First-principles data

formula & system & theory & remark & result \\
\hline
elementary step CH$_2$CHCH* + * → CHCHCH* + H* on TaSi$_2$(10$\bar{1}$2) with Si termination & - & harmonic transition-state theory on rev-vdW-DF2 & this method missed its lab check on barriers & log10 k$_f$(200 °C) in s⁻¹ 6.9; log10 k$_f$(300 °C) in s⁻¹ 7.9; log10 k$_f$(400 °C) in s⁻¹ 8.7; log10 of the reverse rate constant in s⁻¹ at 300 °C, per site at unit coverages 3.8 \\
Al(CH$_3$)Cl* → Al(CH$_3$)* + Cl* on Rh(111) & - & harmonic transition-state theory on optB88-vdW//rev-vdW-DF2 & the same calculation in rev-vdW-DF2 missed its lab check on barriers; the saddle is mainly another motion than the bond's breaking & log10 k$_f$(200 °C) in s⁻¹ 10.6; log10 k$_f$(300 °C) in s⁻¹ 10.9; log10 k$_f$(400 °C) in s⁻¹ 11.1; log10 of the reverse rate constant in s⁻¹ at 300 °C, per site at unit coverages 10.2 \\
*SiCl → *Cl + *Si on TiSi$_2$(111) (C54 phase, Si-terminated) & - & harmonic transition-state theory on optB88-vdW//rev-vdW-DF2 & the same calculation in rev-vdW-DF2 missed its lab check on barriers & log10 k$_f$(200 °C) in s⁻¹ 8.9; log10 k$_f$(300 °C) in s⁻¹ 9.6; log10 k$_f$(400 °C) in s⁻¹ 10.1 \\
reaction Rh(acac)(CO)2* → Rh(CH3C(O)CC(CH3)O)(CO)2* + H* on Al/Rh-terminated RhAl(110) & acac: acetylacetonate & harmonic transition-state theory on RPBE//rev-vdW-DF2 & further bonds break past the saddle & log10 k$_f$(200 °C) in s⁻¹ 13.0; log10 k$_f$(300 °C) in s⁻¹ 13.1; log10 k$_f$(400 °C) in s⁻¹ 13.1; log10 of the reverse rate constant in s⁻¹ at 300 °C, per site at unit coverages 5.0; common logarithm of the reaction probability per molecule striking the surface from the gas at 300 °C -3.9 \\